We ran PET-OMat-S (machine-learned potential) on the (010) surface of In4P2AsSb (Cm) (4.3 Å film) and found that its γ_surf is 0.35 J m-2. We ran r2SCAN+D3(BJ) on monoclinic Na8TiSn3O12 (#5) (remark: doubtful: it includes the strain energy of another functional's geometry) and found that its ΔH_mix relative to Na2TiO3 (C2/c) and Na2SnO3 (C2/c) is 13.22 meV/atom. We ran LDA on neutral lithium in an interstitial position in monoclinic BaTiO3 (#6) (30 atoms per supercell, pure elements as reference) (remark: doubtful: it includes the strain energy of another functional's geometry) and found that its formation energy is 0.34 eV. We ran EAM (force field) on orthorhombic FeCoNi (#44) and found that its V/N is 11.2 Å³ per atom.